{"compound": "aqueous cleavage of the Si-O bond of Si(CH2Cl)(OH)2-OSiH3 (a cluster model of a low-k film or a silane's monolayer) by HF", "system": "plus 3 explicit H2O, etchant conc. 1 M, proceeding associatively", "method": "PBE0-D3(BJ)/SMD//B3LYP-D4", "remark": "this method missed its lab check; the change with temperature is unreliable", "log10 of the pseudo-first-order Eyring rate constant per bond in s⁻¹ at 80 °C and 1 mol/L etchant": 3.0}